H at an interstitial site in low-density amorphous InGaZnO₄, ρ = 4.75 g cm⁻³, 168-atom model no. 2 by DFT (r2SCAN) (remark: a learned potential made the glass; the activation energy is too high, to judge by measurements) -> migration energy for long-range transport measured from the global-minimum site, charge state +1 1.65 eV